When the gas-phase reaction TeMe(NiPr2) → TeMe + NiPr2 is calculated with a collision-limit estimate on r2SCAN-D4//PBE0-D3(BJ) (remark: not checked against measurements; spin-orbit coupling is treated only roughly), the common logarithm of an upper bound on the high-pressure-limit rate constant in s⁻¹ at 200 °C is 3.5, the common logarithm of an upper bound on the high-pressure-limit rate constant in s⁻¹ at 300 °C is 6.3 and the common logarithm of an upper bound on the high-pressure-limit rate constant in s⁻¹ at 400 °C is 8.2.
We ran a collision-limit estimate on ωB97M(2)//PBE0-D3(BJ) on the gas-phase reaction Zr(OMe)4(OH2) → Zr(OMe)4 + H2O (remark: not checked against measurements; at the collision or kT/h limit) and found that its common logarithm of an upper bound on the high-pressure-limit rate constant in s⁻¹ at 400 °C is 13.1.
We ran a collision-limit estimate on PBE0-D3(BJ) on the gas-phase reaction Sc(allyl)3 → Sc(allyl)2 + allyl (remark: not checked against measurements) and found that its common logarithm of an upper bound on the high-pressure-limit rate constant in s⁻¹ at 200 °C is -11.1, its common logarithm of an upper bound on the high-pressure-limit rate constant in s⁻¹ at 300 °C is -5.8 and its common logarithm of an upper bound on the high-pressure-limit rate constant in s⁻¹ at 400 °C is -2.1.
When the gas-phase reaction NbBr → Nb + Br is calculated with a collision-limit estimate on PBE0-D3(BJ) (remark: not checked against measurements; spin-orbit coupling is treated only roughly), the common logarithm of an upper bound on the high-pressure-limit rate constant in s⁻¹ at 200 °C is -26.1, the common logarithm of an upper bound on the high-pressure-limit rate constant in s⁻¹ at 300 °C is -19.0 and the common logarithm of an upper bound on the high-pressure-limit rate constant in s⁻¹ at 400 °C is -14.1.
We ran a collision-limit estimate on ωB97M-V//PBE0-D3(BJ) on the gas-phase reaction Sc(SiH3)Cl2 → ScCl2 + SiH3 (remark: not checked against measurements) and found that its common logarithm of an upper bound on the high-pressure-limit rate constant in s⁻¹ at 200 °C is -7.7, its common logarithm of an upper bound on the high-pressure-limit rate constant in s⁻¹ at 300 °C is -3.3 and its common logarithm of an upper bound on the high-pressure-limit rate constant in s⁻¹ at 400 °C is -0.3.
We ran a collision-limit estimate on ωB97M-V//PBE0-D3(BJ) on the gas-phase reaction Ge(NH2)2(NMe2)2 → Ge(NH2)(NMe2)2 + NH2 (remark: not checked against measurements) and found that its common logarithm of an upper bound on the high-pressure-limit rate constant in s⁻¹ at 200 °C is -20.7, its common logarithm of an upper bound on the high-pressure-limit rate constant in s⁻¹ at 300 °C is -13.8 and its common logarithm of an upper bound on the high-pressure-limit rate constant in s⁻¹ at 400 °C is -8.9.
When the gas-phase reaction Cr(C6H6)(CO)3 → Cr(C6H6)(CO)2 + CO is calculated with a collision-limit estimate on ωB97M(2)//PBE0-D3(BJ) (remark: not checked against measurements; a ground state's spin is unsure), the common logarithm of an upper bound on the high-pressure-limit rate constant in s⁻¹ at 200 °C is -9.2, the common logarithm of an upper bound on the high-pressure-limit rate constant in s⁻¹ at 300 °C is -4.2 and the common logarithm of an upper bound on the high-pressure-limit rate constant in s⁻¹ at 400 °C is -0.8.
When the gas-phase reaction Se(OSiMe3)2 → Se(OSiMe3) + OSiMe3 is calculated with a collision-limit estimate on r2SCAN-D4//PBE0-D3(BJ) (remark: not checked against measurements), the common logarithm of an upper bound on the high-pressure-limit rate constant in s⁻¹ at 200 °C is -10.6, the common logarithm of an upper bound on the high-pressure-limit rate constant in s⁻¹ at 300 °C is -5.2 and the common logarithm of an upper bound on the high-pressure-limit rate constant in s⁻¹ at 400 °C is -1.4.
When the gas-phase reaction SiH2Et2 → SiH2Et + Et is calculated with a collision-limit estimate on r2SCAN-D4//PBE0-D3(BJ) (remark: not checked against measurements), the common logarithm of an upper bound on the high-pressure-limit rate constant in s⁻¹ at 200 °C is -15.6, the common logarithm of an upper bound on the high-pressure-limit rate constant in s⁻¹ at 300 °C is -9.3 and the common logarithm of an upper bound on the high-pressure-limit rate constant in s⁻¹ at 400 °C is -4.9.
When the gas-phase reaction ZrF4(OMe2) → ZrF4 + Me2O is calculated with a collision-limit estimate on ωB97M(2)//PBE0-D3(BJ) (remark: not checked against measurements), the common logarithm of an upper bound on the high-pressure-limit rate constant in s⁻¹ at 200 °C is 8.0, the common logarithm of an upper bound on the high-pressure-limit rate constant in s⁻¹ at 300 °C is 9.6 and the common logarithm of an upper bound on the high-pressure-limit rate constant in s⁻¹ at 400 °C is 10.8.
When the gas-phase reaction BMeCl2 → BMeCl + Cl is calculated with a collision-limit estimate on CCSD(T)//PBE0-D3(BJ) (remark: not checked against measurements), the common logarithm of an upper bound on the high-pressure-limit rate constant in s⁻¹ at 200 °C is -37.8, the common logarithm of an upper bound on the high-pressure-limit rate constant in s⁻¹ at 300 °C is -28.1 and the common logarithm of an upper bound on the high-pressure-limit rate constant in s⁻¹ at 400 °C is -21.3.
We ran a collision-limit estimate on ωB97M(2)//PBE0-D3(BJ) on the gas-phase reaction TaF4(OEt) → TaF4 + OEt (remark: not checked against measurements) and found that its common logarithm of an upper bound on the high-pressure-limit rate constant in s⁻¹ at 200 °C is -30.3, its common logarithm of an upper bound on the high-pressure-limit rate constant in s⁻¹ at 300 °C is -21.6 and its common logarithm of an upper bound on the high-pressure-limit rate constant in s⁻¹ at 400 °C is -15.5.
When the gas-phase reaction [InCl2(NH2)]2 → 2 InCl2(NH2) is calculated with a collision-limit estimate on r2SCAN-D4//PBE0-D3(BJ) (remark: not checked against measurements), the common logarithm of an upper bound on the high-pressure-limit rate constant in s⁻¹ at 200 °C is -5.4, the common logarithm of an upper bound on the high-pressure-limit rate constant in s⁻¹ at 300 °C is -0.7 and the common logarithm of an upper bound on the high-pressure-limit rate constant in s⁻¹ at 400 °C is 2.6.
When the gas-phase reaction ZrCl(OH)3 → Zr(OH)3 + Cl is calculated with a collision-limit estimate on r2SCAN-D4//PBE0-D3(BJ) (remark: not checked against measurements), the common logarithm of an upper bound on the high-pressure-limit rate constant in s⁻¹ at 200 °C is -38.8, the common logarithm of an upper bound on the high-pressure-limit rate constant in s⁻¹ at 300 °C is -29.3 and the common logarithm of an upper bound on the high-pressure-limit rate constant in s⁻¹ at 400 °C is -22.6.
When the gas-phase reaction BHBr2 → BHBr + Br is calculated with a collision-limit estimate on ωB97M-V//PBE0-D3(BJ) (remark: not checked against measurements), the common logarithm of an upper bound on the high-pressure-limit rate constant in s⁻¹ at 200 °C is -30.3, the common logarithm of an upper bound on the high-pressure-limit rate constant in s⁻¹ at 300 °C is -22.1 and the common logarithm of an upper bound on the high-pressure-limit rate constant in s⁻¹ at 400 °C is -16.4.
We ran a collision-limit estimate on ωB97M(2)//PBE0-D3(BJ) on the gas-phase reaction Hf(SiH3)4 → Hf(SiH3)3 + SiH3 (remark: not checked against measurements) and found that its common logarithm of an upper bound on the high-pressure-limit rate constant in s⁻¹ at 200 °C is -9.7, its common logarithm of an upper bound on the high-pressure-limit rate constant in s⁻¹ at 300 °C is -4.9 and its common logarithm of an upper bound on the high-pressure-limit rate constant in s⁻¹ at 400 °C is -1.5.
We ran a collision-limit estimate on ωB97M-V//PBE0-D3(BJ) on the gas-phase reaction ScCp2(iPr) → ScCp2 + iPr (remark: not checked against measurements) and found that its common logarithm of an upper bound on the high-pressure-limit rate constant in s⁻¹ at 200 °C is -3.8, its common logarithm of an upper bound on the high-pressure-limit rate constant in s⁻¹ at 300 °C is 0.4 and its common logarithm of an upper bound on the high-pressure-limit rate constant in s⁻¹ at 400 °C is 3.3.
When the gas-phase reaction BH2Br → BHBr + H is calculated with a collision-limit estimate on r2SCAN-D4//PBE0-D3(BJ) (remark: not checked against measurements), the common logarithm of an upper bound on the high-pressure-limit rate constant in s⁻¹ at 200 °C is -28.8, the common logarithm of an upper bound on the high-pressure-limit rate constant in s⁻¹ at 300 °C is -20.8 and the common logarithm of an upper bound on the high-pressure-limit rate constant in s⁻¹ at 400 °C is -15.1.
We ran a collision-limit estimate on ωB97M-V//PBE0-D3(BJ) on the gas-phase reaction Hf(NMe2)3(dmae) → Hf(NMe2)3 + dmae (dmae: 2-dimethylaminoethoxo) (remark: not checked against measurements) and found that its common logarithm of an upper bound on the high-pressure-limit rate constant in s⁻¹ at 200 °C is -38.9, its common logarithm of an upper bound on the high-pressure-limit rate constant in s⁻¹ at 300 °C is -28.4 and its common logarithm of an upper bound on the high-pressure-limit rate constant in s⁻¹ at 400 °C is -21.0.
When the gas-phase reaction InF3(CO) → InF3 + CO is calculated with a collision-limit estimate on CCSD(T)//PBE0-D3(BJ) (remark: not checked against measurements), the common logarithm of an upper bound on the high-pressure-limit rate constant in s⁻¹ at 200 °C is 11.4, the common logarithm of an upper bound on the high-pressure-limit rate constant in s⁻¹ at 300 °C is 12.2 and the common logarithm of an upper bound on the high-pressure-limit rate constant in s⁻¹ at 400 °C is 12.8.
When the gas-phase reaction Hf(NH2)(NMe2)3 → Hf(NH2)(NMe2)2 + NMe2 is calculated with a collision-limit estimate on r2SCAN-D4//PBE0-D3(BJ) (remark: not checked against measurements), the common logarithm of an upper bound on the high-pressure-limit rate constant in s⁻¹ at 200 °C is -20.3, the common logarithm of an upper bound on the high-pressure-limit rate constant in s⁻¹ at 300 °C is -13.4 and the common logarithm of an upper bound on the high-pressure-limit rate constant in s⁻¹ at 400 °C is -8.5.
When the gas-phase reaction SiMe2(OMe)2 → SiMe2(OMe) + OMe is calculated with a collision-limit estimate on CCSD(T)//PBE0-D3(BJ) (remark: not checked against measurements), the common logarithm of an upper bound on the high-pressure-limit rate constant in s⁻¹ at 200 °C is -36.8, the common logarithm of an upper bound on the high-pressure-limit rate constant in s⁻¹ at 300 °C is -26.9 and the common logarithm of an upper bound on the high-pressure-limit rate constant in s⁻¹ at 400 °C is -20.0.
We ran a collision-limit estimate on PBE0-D3(BJ) on the gas-phase reaction InCl2(acac) → InCl(acac) + Cl (acac: acetylacetonato) (remark: not checked against measurements) and found that its common logarithm of an upper bound on the high-pressure-limit rate constant in s⁻¹ at 200 °C is -24.9, its common logarithm of an upper bound on the high-pressure-limit rate constant in s⁻¹ at 300 °C is -17.5 and its common logarithm of an upper bound on the high-pressure-limit rate constant in s⁻¹ at 400 °C is -12.3.
We ran a collision-limit estimate on CCSD(T)//PBE0-D3(BJ) on the gas-phase reaction Te(CF3)Cl → TeCl + CF3 (remark: not checked against measurements; spin-orbit coupling is treated only roughly) and found that its common logarithm of an upper bound on the high-pressure-limit rate constant in s⁻¹ at 200 °C is -4.2, its common logarithm of an upper bound on the high-pressure-limit rate constant in s⁻¹ at 300 °C is -0.4 and its common logarithm of an upper bound on the high-pressure-limit rate constant in s⁻¹ at 400 °C is 2.3.
We ran a collision-limit estimate on r2SCAN-D4//PBE0-D3(BJ) on the gas-phase reaction NiCl2(NH2Me) → NiCl2 + MeNH2 (remark: not checked against measurements) and found that its common logarithm of an upper bound on the high-pressure-limit rate constant in s⁻¹ at 200 °C is 2.4, its common logarithm of an upper bound on the high-pressure-limit rate constant in s⁻¹ at 300 °C is 4.9 and its common logarithm of an upper bound on the high-pressure-limit rate constant in s⁻¹ at 400 °C is 6.7.
When the gas-phase reaction W(NtBu)2Br2 → W(NtBu)2Br + Br is calculated with a collision-limit estimate on ωB97M(2)//PBE0-D3(BJ) (remark: not checked against measurements), the common logarithm of an upper bound on the high-pressure-limit rate constant in s⁻¹ at 200 °C is -24.9, the common logarithm of an upper bound on the high-pressure-limit rate constant in s⁻¹ at 300 °C is -17.4 and the common logarithm of an upper bound on the high-pressure-limit rate constant in s⁻¹ at 400 °C is -12.1.
When the gas-phase reaction Si(CH2tBu)(OMe)3 → Si(OMe)3 + CH2tBu is calculated with a collision-limit estimate on PBE0-D3(BJ) (remark: not checked against measurements), the common logarithm of an upper bound on the high-pressure-limit rate constant in s⁻¹ at 200 °C is -20.7, the common logarithm of an upper bound on the high-pressure-limit rate constant in s⁻¹ at 300 °C is -13.4 and the common logarithm of an upper bound on the high-pressure-limit rate constant in s⁻¹ at 400 °C is -8.3.
We ran a collision-limit estimate on ωB97M(2)//PBE0-D3(BJ) on the gas-phase reaction Mg(SMe)2 → Mg(SMe) + SMe (remark: not checked against measurements) and found that its common logarithm of an upper bound on the high-pressure-limit rate constant in s⁻¹ at 200 °C is -15.2, its common logarithm of an upper bound on the high-pressure-limit rate constant in s⁻¹ at 300 °C is -9.3 and its common logarithm of an upper bound on the high-pressure-limit rate constant in s⁻¹ at 400 °C is -5.2.
We ran a collision-limit estimate on ωB97M-V//PBE0-D3(BJ) on the gas-phase reaction MoO2(tBu-amd)2 → MoO2(tBu-amd) + tBu-amd (tBu-amd: N,N'-di-tert-butylacetamidinato) (remark: not checked against measurements) and found that its common logarithm of an upper bound on the high-pressure-limit rate constant in s⁻¹ at 200 °C is -4.2, its common logarithm of an upper bound on the high-pressure-limit rate constant in s⁻¹ at 300 °C is 0.6 and its common logarithm of an upper bound on the high-pressure-limit rate constant in s⁻¹ at 400 °C is 3.9.
When the gas-phase reaction In(dmae) → In + dmae (dmae: 2-dimethylaminoethoxo) is calculated with a collision-limit estimate on ωB97M(2)//PBE0-D3(BJ) (remark: not checked against measurements; spin-orbit coupling is treated only roughly), the common logarithm of an upper bound on the high-pressure-limit rate constant in s⁻¹ at 200 °C is -25.0, the common logarithm of an upper bound on the high-pressure-limit rate constant in s⁻¹ at 300 °C is -17.7 and the common logarithm of an upper bound on the high-pressure-limit rate constant in s⁻¹ at 400 °C is -12.5.
We ran a collision-limit estimate on PBE0-D3(BJ) on the gas-phase reaction Zr(allyl)(NMe2)3 → Zr(NMe2)3 + allyl (remark: not checked against measurements) and found that its common logarithm of an upper bound on the high-pressure-limit rate constant in s⁻¹ at 200 °C is -9.4, its common logarithm of an upper bound on the high-pressure-limit rate constant in s⁻¹ at 300 °C is -4.5 and its common logarithm of an upper bound on the high-pressure-limit rate constant in s⁻¹ at 400 °C is -1.1.
We ran a collision-limit estimate on CCSD(T)//PBE0-D3(BJ) on the gas-phase reaction AlBr3(py) → AlBr3 + pyridine (py: pyridine) (remark: not checked against measurements) and found that its common logarithm of an upper bound on the high-pressure-limit rate constant in s⁻¹ at 200 °C is -0.2, its common logarithm of an upper bound on the high-pressure-limit rate constant in s⁻¹ at 300 °C is 3.0 and its common logarithm of an upper bound on the high-pressure-limit rate constant in s⁻¹ at 400 °C is 5.3.